Computed values

According to transition-state theory on optB88-vdW//r2SCAN+rVV10, the reaction NMe3 → C3H8N* + H* (by C-H scission, on the surface's metal atoms; NMe3 = trimethylamine) on bare TiN(100) (1.16 nm² cell, gas at 10 Pa) (remark: r2SCAN+rVV10 missed its lab check on sticking probabilities; assumes that the H is carried off) has a lg(r_net / s⁻¹) per site, competing pathways excluded, T = 150 °C of -8.9, a lg(r_net / s⁻¹) per site, competing pathways excluded, T = 250 °C of -7.2, a lg(r_net / s⁻¹) per site, competing pathways excluded, T = 350 °C of -6.1 and a lg(r_net / s⁻¹) per site, competing pathways excluded, T = 450 °C of -5.2.